Calculated properties

Compound, System, Theory, Remark, Result
monoclinic gallium(III) oxide, "Ti_Ga–F_O, charge +1, spin 1/2, on the O site with 3 Ga at a mean 1.91 Å and the Ga site with 6 O at a mean 2.00 Å, about C1 symmetry, nucleus: Ti with 5 O at 1.95 to 2.14 Å and 1 F at 2.14 Å, part of the defect and with the most spin", r²SCAN on HSE06 geometries, "transition-metal guests' couplings missed their lab check; much of the isotropic part may be the PAW potential's error; the orbital term is left out, and may be large; in a test radical the isotropic part was over 25% off the all-electron value", isotropic ⁴⁷Ti hyperfine coupling a 26.7 MHz
one additional Cl atom incorporated in an amorphous Ru80P20 matrix, "one cell, ground-state site, nearest neighbors Ru at 2.30, 2.30, 2.37, 2.37, 2.59 and 2.93 Å", DFT-r2SCAN, a learned potential made the glass, Bader charge of Cl -0.51 e; rough partial volume of Cl 16.5 Å³; largest displacement of a host atom (one of Ru) 1.26 Å
"AlN(10-10) passivated with OH on Al and H on N, one on each top-layer atom", "reaction O-H* + InMe3 → O-InMe2* + CH4 (first ligand exchange), cell cross-section 0.93 nm² parallel to the surface", transition-state theory on r²SCAN+rVV10, this method missed its lab check on barriers, "log10 of the rate of crossing the barrier in s⁻¹ (from the gas at 1 Torr, per free site, 200 °C) 4.1; log10 of the rate of crossing the barrier in s⁻¹ (from the gas at 1 Torr, per free site, 300 °C) 3.3; log10 of the rate of crossing the barrier in s⁻¹ (from the gas at 1 Torr, per free site, 400 °C) 2.7; log10 of the rate constant of crossing the barrier in s⁻¹ (from the adsorbed state, 100 °C) 6.4; log10 of the rate constant of crossing the barrier in s⁻¹ (from the adsorbed state, 200 °C) 7.7; log10 of the rate constant of crossing the barrier in s⁻¹ (from the adsorbed state, 300 °C) 8.6"
m-hafnia, "Ta_Hf–N_O, O site with Hf coordination number 4 and average bond distance 2.20 Å, supercell moment 1 μB for charge -1, 2 μB for charge -2", DD-r²SCAN, the pair isn't bound at some charges; such values missed their lab check, "relaxation energy (charge -1, from the geometry of charge -2) 0.82 eV; Huang Rhys factor (charge -1, from the geometry of charge -2) 14; effective phonon energy (charge -1, along the -1/-2 configuration coordinate) 52 meV; relaxation energy (charge -2, from the geometry of charge -1) 0.74 eV; Huang Rhys factor (charge -2, from the geometry of charge -1) 13; effective phonon energy (charge -2, along the -1/-2 configuration coordinate) 48 meV"
the reaction SiHCl3* → SiHCl2* + Cl* on Si/Ti-terminated Ti5Si3(0001), -, rev-vdW-DF2, "the saddle has no imaginary mode on a rigid slab; the program warned about an electronic state; the barrier may be too low, as DFT didn't follow the whole path; it probably has a faster way to split", Cl-Si distance in the transition state (breaking bond) 2.46 Å; net Bader charge on the adsorbate in the transition state -1.29 e; zero-point correction to the forward barrier 0.00 eV
As vacancy in the interfacial region between Al2O3 and the Ga-terminated GaAs(001) substrate, "interface 1, upper (001) surface of GaAs, cation-terminated, adjoining Al2O3: site 1.7 Å within GaAs, bonded to 4 Ga", DFT-r2SCAN, one site in one model; one charge is only metastable; the defect moves or rebonds away from this site; includes a wider rearrangement of the stack; a lower state of another sort isn't counted; not converged with the cell's size; the same calculation in HSE06 missed its lab check, transition level above valence band of GaAs (+2/+1) -0.22 eV
bixbyite yttria, "F_O–Ca_Y, charge -1, spin 1/2, on the Y site with 6 O at a mean 2.28 Å, about C1 symmetry, nucleus: Y with 5 O at 2.23 to 2.35 Å and 1 F at 2.34 Å, with the most spin", DFT-HSE06, "hardly checked against measurements for such a metal; the orbital term is left out, and may be large; the isotropic part lacks core polarization", principal ⁸⁹Y hyperfine value (smallest in size) -31.6 MHz; principal ⁸⁹Y hyperfine value (middle in size) -32.7 MHz; principal ⁸⁹Y hyperfine value (largest in size) -42.3 MHz
NH2 adsorbed on Ru(0001) precovered with 11.8 F per nm², 1.02 nm² cell, rev-vdW-DF2, this method missed its lab check on clean surfaces, formation energy (against NH3(g) and H2(g)) -0.43 eV; change in adsorption energy from the clean surface (positive if weaker) 0.32 eV